Calculated properties

Calculations on Ga₃AlAsP₃ (Pmm2, no. 25) with PBEsol yield a highest zone-centre vibration of the computed cell of 418.5 cm⁻¹.
With LDA, we obtain for HgAlGaSe₂ (C2/m, no. 12) a highest zone-centre vibration of the computed cell of 405.4 cm⁻¹.
With r²SCAN+D3(BJ), we obtain for Ga₄Se₅S (Cm, no. 8) a highest zone-centre vibration of the computed cell of 355.9 cm⁻¹ and an energy of mixing from Ga2S3 and Ga2Se3 in the Cmc21 structure of 5.645 meV/atom.
Calculations on cubic indium nitride with PBEsol yield a highest zone-centre vibration of the computed cell of 560.6 cm⁻¹.